First-principles data

1. low-density amorphous InGaZnO4 (5.24 g/cm³), O atom (bonded to 2 In and 2 Zn; 3.19 Å from the defect) at interstitial H (charge +1; as a hydroxyl; nearest metals In at 2.6 Å, Zn at 2.6 Å, Ga at 2.7 Å, In at 2.8 Å and Zn at 2.8 Å): LAK on r²SCAN geometries (remark: such values missed their lab check; a learned potential made the glass) ¹⁷O QCC (C_Q) 2.26 MHz